Simulation summary

- clean Mo(110), C atom (bonded to 2 H, C and I) of intact adsorbed EtI, at a coverage of 0.89/nm²: r²SCAN ΔSCF on r²SCAN+rVV10 geometries (remark: not checked against measurements; at best metastable, as a reacted form is lower) core-level C 1s binding-energy shift (relative to C bonded to 2 H, C and I in gaseous EtI, after adding the adsorbate-free surface's work function) -3.26 eV, initial-state part of the C 1s shift (relative to C bonded to 2 H, C and I in gaseous EtI, after adding the adsorbate-free surface's work function) 0.45 eV, final-state (screening) part of the C 1s shift (relative to C bonded to 2 H, C and I in gaseous EtI, after adding the adsorbate-free surface's work function) -3.71 eV
- amorphous Si3N4 surface with 4.3 NH2 and 4.3 NH groups per nm², C atom (bonded to 3 H and C) of intact adsorbed MeCHO, at a coverage of 0.86/nm²: r²SCAN ΔSCF on r²SCAN+rVV10 geometries (remark: not checked against measurements; one small patch, and a learned potential made the glass; the surface is metastable, as it has a lower form; at best metastable, as a reacted form is lower) core-level C 1s binding-energy shift (relative to C bonded to 3 H and C in gaseous MeCHO) -2.26 eV, initial-state part of the C 1s shift (relative to C bonded to 3 H and C in gaseous MeCHO) -0.78 eV, final-state (screening) part of the C 1s shift (relative to C bonded to 3 H and C in gaseous MeCHO) -1.48 eV
- α-Al2O3 (0001) (hydroxylated, bridging OH: 15.3 nm⁻²), C atom (in C3H7Cl2Si; bonded to 3 H and C) of the adsorbed product of the step O-H* + Si(nPr)Cl3 → O-Si(nPr)Cl2* + HCl, at a coverage of 0.73/nm²: PBEsol ΔSCF on r²SCAN+rVV10 geometries (remark: not checked against measurements; the product may have lower forms) core-level C 1s binding-energy shift (relative to C bonded to 3 H and C in gaseous Si(nPr)Cl3) -1.76 eV
- Si-terminated bare CoSi2(111) surface (outermost trilayer Si-Co-Si), C atom (bonded to 3 H and N; one of 6 alike) of intact adsorbed SiH(NMe2)3, at a coverage of 0.91/nm²: r²SCAN ΔSCF on r²SCAN+rVV10 geometries (remark: not checked against measurements; at best metastable, as a reacted form is lower; the hole is probably overscreened in this small cell) shift in carbon 1s binding energy from that of carbon bonded to 3 H and N in tris(dimethylamino)silane vapour, on adding the work function of the surface without the adsorbate 0.30 eV, final-state (screening) part of the C 1s shift (relative to C bonded to 3 H and N in gaseous SiH(NMe2)3, after adding the adsorbate-free surface's work function) -2.18 eV
- silanol-terminated α-quartz SiO2(0001) slab (geminal SiOH: 9.7 nm⁻²), C atom (in C12H33HfN4; bonded to 3 H and N; 2.3 Å above the adsorbate-free surface's top heavy atom; one of 2 alike) of reacted Hf(NEtMe)4 (turned into C12H33HfN4 (with H from the slab, on O)), at a coverage of 0.70/nm²: PBEsol ΔSCF on r²SCAN+rVV10 geometries (remark: not checked against measurements; other products may be lower) C 1s BE shift with respect to C attached to 3 H and one N in gas-phase tetrakis(ethylmethylamino)hafnium 0.01 eV
- bare monoclinic-phase HfO2 (-111) substrate, C atom (in C2H6N; bonded to 3 H and N; C-N 1.45 Å) of reacted SiMe2(NMe2)2 (split into C4H12NSi (on Hf and O) and C2H6N (on Hf)), at a coverage of 0.76/nm²: PBEsol ΔSCF on r²SCAN+rVV10 geometries (remark: not checked against measurements; other products may be lower) ΔBE(C 1s) relative to C bonded to 3 H and 1 N in Me2Si(NMe2)2(g) -0.58 eV
- Si(100)-(2×1) with one OH and one H coadsorbed on each dimer in a non-alternating arrangement along the row, C atom (bonded to 3 H and N; one of 10 alike) of intact adsorbed Ta(NMe2)5, at a coverage of 0.85/nm²: HSE06 ΔSCF on r²SCAN+rVV10 geometries (remark: not checked against measurements) core-level C 1s binding-energy shift (relative to C bonded to 3 H and N in gaseous Ta(NMe2)5) -0.89 eV
- Ir(111), with a quarter layer of O in fcc hollows (2×2), C atom (in C2H5Ga; bonded to 2 H, C and Ga) of reacted GaEt3 (split into C2H5Ga (on Ir and O), C2H5 (on O) and C2H5 (on Ir)), coverage 0.98 per nm²: r²SCAN ΔSCF on r²SCAN+rVV10 geometries (remark: not checked against measurements; other products may be lower) core-level C 1s binding-energy shift (relative to C bonded to 2 H, C and Ga in gaseous GaEt3, after adding the adsorbate-free surface's work function) -0.30 eV, initial-state part of the C 1s shift (relative to C bonded to 2 H, C and Ga in gaseous GaEt3, after adding the adsorbate-free surface's work function) 1.67 eV, final-state (screening) part of the C 1s shift (relative to C bonded to 2 H, C and Ga in gaseous GaEt3, after adding the adsorbate-free surface's work function) -1.97 eV
- clean Cu(111), C atom (in C5H5; bonded to H and 2 C) of the adsorbed product of the step RuCp2 → Ru(C5H5)* + C5H5*, at a coverage of 1.14/nm²: r²SCAN ΔSCF on r²SCAN+rVV10 geometries (remark: not checked against measurements; the product may have lower forms) vacuum-referenced C 1s binding-energy shift (work function of the adsorbate-free surface added) vs. C bonded to H, 2 C and Ru in gas-phase bis(cyclopentadienyl)ruthenium -0.99 eV, initial-state part of the C 1s shift (relative to C bonded to H, 2 C and Ru in gaseous RuCp2, after adding the adsorbate-free surface's work function) 1.53 eV, final-state (screening) part of the C 1s shift (relative to C bonded to H, 2 C and Ru in gaseous RuCp2, after adding the adsorbate-free surface's work function) -2.52 eV
- hydroxylated MgO(111), with 13.1 bridging OH per nm², C atom (in C6H6N; bonded to N and 2 C) of the adsorbed product of the step OH* + aniline → NHPh* + H2O, coverage 1.09 per nm²: HSE06 ΔSCF on r²SCAN+rVV10 geometries (remark: not checked against measurements; the product may have lower forms) C 1s core-level shift relative to C bonded to N and 2 C in gas-phase aniline -2.89 eV
- bare RuAl(110), C atom (in C10H9Ru; bonded to 2 C and Ru, and to Ru of the surface) of reacted RuCp2 (split into C10H9Ru (on Al and Ru) and H (on Ru)), coverage 1.00 per nm²: PBEsol ΔSCF on r²SCAN+rVV10 geometries (remark: not checked against measurements; other products may be lower) vacuum-referenced C 1s binding-energy shift (work function of the adsorbate-free surface added) vs. C bonded to H, 2 C and Ru in gas-phase bis(cyclopentadienyl)ruthenium -0.79 eV
- Ru(0001), with a quarter layer of O in hcp hollows (2×2), C atom (in C7H9; bonded to 3 H and C) of the adsorbed product of the step Ru(EtCp)2 → Ru(EtCp)* + EtCp*, coverage 0.99 per nm²: PBEsol ΔSCF on r²SCAN+rVV10 geometries (remark: not checked against measurements; the product may have lower forms; the hole is probably overscreened in this small cell) core-level C 1s binding-energy shift (relative to C bonded to 3 H and C in gaseous Ru(EtCp)2, after adding the adsorbate-free surface's work function) 0.22 eV
- bare C54-phase TiSi2(001), C atom (bonded to 2 H, C and Zn, and to Ti of the surface; one of 2 alike) of intact adsorbed ZnEt2, at a coverage of 0.64/nm²: PBEsol ΔSCF on r²SCAN+rVV10 geometries (remark: not checked against measurements; the thin slab distorts; the surface is metastable, as it has a lower form) core-level C 1s binding-energy shift (relative to C bonded to 2 H, C and Zn in gaseous ZnEt2, after adding the adsorbate-free surface's work function) -1.59 eV
- 4H-SiC/SiO2 heterostructure formed on the polar faces (model no. 4), C atom (bonded to 4 Si at 1.85 to 1.90 Å; 2.6 Å from the defect's centre; 1.4 Å into the 4H-SiC from the interface at the Si face (0001) of 4H-SiC) at a C dangling bond (backed by three Si, a C adatom on the hollow site) (charge 0; spin moment 1 μB; 0.4 Å into the amorphous SiO2 from the interface at the Si face (0001) of 4H-SiC) in a stack: HSE06 ΔSCF (remark: atoms' shifts narrowly missed their lab check; one small model of the interface; the mean of any spin-split line) ΔEB(C 1s) relative to the same atom in the defect-free system 0.07 eV